First-principles data

We ran r2SCAN+rVV10 on glassy Zr0.51Al0.37La0.12O1.755 (remark: a learned potential made the glass; this method failed its lab check; its conductivities tend to be low) and found that its Allen–Feldman thermal conductivity κAF at T = 100 K is 0.444 W/m·K, its Allen–Feldman thermal conductivity κAF at T = 150 K is 0.645 W/m·K, its Allen–Feldman thermal conductivity κAF at T = 200 K is 0.795 W/m·K, its Allen–Feldman thermal conductivity κAF at T = 250 K is 0.902 W/m·K, its Allen–Feldman thermal conductivity κAF at T = 400 K is 1.08 W/m·K and its Allen–Feldman thermal conductivity κAF at T = 500 K is 1.13 W/m·K.
We ran r2SCAN+rVV10 on glassy Y0.5Si0.29Zr0.21O1.75 (remark: a learned potential made the glass; this method failed its lab check; its conductivities tend to be low) and found that its Allen–Feldman thermal conductivity κAF at T = 600 K is 0.930 W/m·K.
We ran r2SCAN+rVV10 on amorphous Ge15Te85 (remark: a learned potential made the glass; this method failed its lab check; its conductivities tend to be low) and found that its Allen–Feldman thermal conductivity κAF at T = 100 K is 0.123 W/m·K, its Allen–Feldman thermal conductivity κAF at T = 150 K is 0.127 W/m·K, its Allen–Feldman thermal conductivity κAF at T = 200 K is 0.129 W/m·K, its Allen–Feldman thermal conductivity κAF at T = 250 K is 0.130 W/m·K, its Allen–Feldman thermal conductivity κAF at T = 400 K is 0.130 W/m·K and its Allen–Feldman thermal conductivity κAF at T = 500 K is 0.131 W/m·K.
We ran r2SCAN+rVV10 on glassy Hf0.82Al0.18O1.91 (remark: a learned potential made the glass; this method failed its lab check; its conductivities tend to be low) and found that its Allen–Feldman thermal conductivity κAF at T = 600 K is 1.04 W/m·K.